HSE06 run on AlGeTe3 [P-31m, no. 162], on the lattice of InGeTe3 finished: computed E_gap = 1.3 eV